Simulation summary

Calculations on the etch step (*O)3SiF + H(g) → (*O)2SiHF + *O• (H• breaking the Si-O back bond, from the Si side) on α-cristobalite SiO2(101) with 4.9 F per nm² (1.63 nm² cell) with r2SCAN+rVV10 (remark: the saddle may be that of another motion; so low a frequency is only rough) yield a lower-bound value of the transition structure's imaginary frequency of 67 cm-1.

Calculations on the etch step (*Ge)(*Si)(*SiH)SiF + HF(g) + H2O(g) → (*Ge)(*SiH)SiF2 + *SiH + H2O(g) (HF breaking the Si-Si back bond, with H2O as the proton's relay; Ge in place of one of the site's Si neighbours) on Si(100)-(2×1), with one H on each dimer atom (1.18 nm² cell) with r2SCAN+rVV10 (remark: the saddle covers only a later part of the step) yield a lower bound for the TS imaginary mode (magnitude) of 151 cm-1.